Calculations on VMo$_{2}$Ge$_{2}$ (vanadium molybdenum germanide) (P4/mbm) with r²SCAN yield a net spin moment of 0.00 μ_B/atom.
With r2SCAN+rVV10, we obtain for GaHfSbO$_{6}$ (Pc) a net spin moment of 0.00 μ_B/atom.
Calculations on AlPS$_{4}$ (aluminum thiophosphate) (I-4) with r²SCAN yield a net spin moment of 0.00 μ_B/atom.
With r2SCAN+rVV10, we obtain for Mg$_{2}$VSe$_{4}$F (P-1) a net spin moment of 0.00 μ_B/atom.
With r²SCAN, we obtain for CaMnBeP2 (P21/m) a net spin moment of 0.00 μ_B/atom.
With r2SCAN+U, we obtain for TiGeMoO6 (P-421m) (remark: the magnetic order is undecided) a net spin moment of 0.22 μ_B/atom.
Calculations on BaSO$_{4}$ (barium sulfate) (P4$_{2}$/mcm) with r²SCAN yield a net spin moment of 0.00 μ_B/atom.
Calculations on Co$_{3}$In$_{2}$P$_{4}$ (cobalt indium phosphide) (P2$_{1}$/m) with r2SCAN+rVV10 (remark: the magnetic order is undecided) yield a net spin moment of 0.13 μ_B/atom.
Calculations on HgReCl6 (P3112) with r2SCAN+rVV10 yield a net spin moment of 0.00 μ_B/atom.
With r²SCAN, we obtain for the Mn-Pd-Cu compound Mn$_{13}$Pd$_{7}$Cu (Imm2) a net spin moment of 0.19 μ_B/atom.
Calculations on Ti8C3N2 (C2/m) with r²SCAN yield a net spin moment of 0.00 μ_B/atom.
With r²SCAN, we obtain for D019 Co3Pt (P63/mmc) a net spin moment of 1.51 μ_B/atom.
Calculations on CoNi6Ga (P4/mmm) with r²SCAN yield a net spin moment of 0.68 μ_B/atom.
Calculations on Cu$_{3}$SiO$_{3}$ (P222$_{1}$) with r²SCAN yield a net spin moment of 0.00 μ_B/atom.
With r²SCAN, we obtain for KCrN$_{2}$ (potassium chromium nitride) (R32) (remark: the magnetic order is undecided) a net spin moment of 0.00 μ_B/atom.
Calculations on MgAl2Se4 (Pm) with r2SCANh yield a net spin moment of 0.00 μ_B/atom.
Calculations on CsSr$_{4}$YAs$_{4}$ (cesium strontium yttrium arsenide) (Pmc2$_{1}$) with r²SCAN yield a net spin moment of 0.00 μ_B/atom.
With r2SCAN+U, we obtain for Zn$_{3}$VO$_{5}$ (zinc vanadium oxide) (C2/m) a net spin moment of 0.00 μ_B/atom.
With r2SCAN+rVV10, we obtain for LiZn3Sc2S6 (P3m1) (remark: the magnetic order is undecided) a net spin moment of 0.03 μ_B/atom.
With r2SCAN+rVV10, we obtain for BiGeNbSe6 (P-31m) a net spin moment of 0.00 μ_B/atom.
Calculations on ScAlSiO$_{5}$ (C2/c) with r²SCAN yield a net spin moment of 0.00 μ_B/atom.
Calculations on BaCuRuO5 (P42/mmc) with r²SCAN yield a net spin moment of 0.00 μ_B/atom.
Calculations on FeF5 (I41md) with r2SCAN+U yield a net spin moment of 0.00 μ_B/atom.
Calculations on CaIn$_{3}$Ge$_{4}$ (calcium indium germanide) (Im-3m) with r²SCAN yield a net spin moment of 0.00 μ_B/atom.
Calculations on Ba2ZrMoO6 (Cm) with r2SCAN+U yield a net spin moment of 0.00 μ_B/atom.
With r²SCAN, we obtain for Co$_{3}$RhSi$_{2}$ (cobalt rhodium silicide) (P-3m1) a net spin moment of 0.69 μ_B/atom.
Calculations on Y$_{3}$ScP$_{4}$ (yttrium scandium phosphide) (C2/m) with r²SCAN yield a net spin moment of 0.00 μ_B/atom.
Calculations on Ag3AlP2 (P63/mmc) with r2SCAN+rVV10 yield a net spin moment of 0.00 μ_B/atom.
Calculations on the Ti-W-Sn compound TiWSn$_{2}$ (I4/mmm) with r²SCAN yield a net spin moment of 0.00 μ_B/atom.
Calculations on YNb3C3 (P42/mnm) with r²SCAN yield a net spin moment of 0.00 μ_B/atom.
Calculations on Ga$_{3}$SbAs$_{2}$ (P4$_{2}$/mmc) with r2SCAN+rVV10 yield a net spin moment of 0.00 μ_B/atom.
Calculations on Sc$_{2}$MoO$_{6}$ (scandium molybdenum oxide) (C2/c) with r²SCAN yield a net spin moment of 0.00 μ_B/atom.